Calculated properties

At the DFT-r2SCAN level, In on Al's site near the interface of amorphous Al2O3 on amorphous InGaZn4O7 (5.1 Å into the amorphous Al2O3 from interface 2, at a site bonded to 5 O) (remark: one site in one model; shallow levels aren't counted) shows a stable charge state q for any E_F in the a-InGaZn₄O₇ gap of 0.00 e.

According to DFT-r2SCAN, interstitial F near the interface of amorphous HfO2 on amorphous InGaZn4O7 (3.3 Å into the amorphous InGaZn4O7 from interface 1, bonded to 1 In + 1 Zn at charge -1) (remark: one site in one model; shallow levels aren't counted; includes a wider rearrangement of the stack) has a stable charge state q for any E_F in the a-InGaZn₄O₇ gap of -1 e.